Simulation summary

| Formula | System | Functional | Remark | Stable charge across the gap of amorphous In3GaZn2O8 [e] |
|---|---|---|---|---|
| interstitial H near the a-Al2O3/a-In3GaZn2O8 interface | 3.6 Å into the amorphous In3GaZn2O8 from interface 2, bonded to 1 O at charge +1, bonded to 1 In + 1 Zn at charge -1 | r2SCAN | one site in one model; shallow levels aren't counted | 1 |
| interstitial H near the a-HfO2/a-In3GaZn2O8 interface | 0.2 Å into the amorphous HfO2 from interface 1, bonded to 1 O at charge +1, bonded to 1 In + 1 Zn at charge -1 | HSE06 | one site in one model; shallow levels aren't counted | 1 |